1. amorphous InGaZnO₄, Ga atom (neighbours O at 1.77, 1.87, 1.89 and 1.89 Å; nearest metal Ga at 2.78 Å), defect-free, melt-quenched sample 8: LAK ΔSCF on r²SCAN geometries (remark: not checked against measurements; a learned potential made the glass) Ga 2p core-level binding energy shift relative to the Ga average in the defect-free film 0.24 eV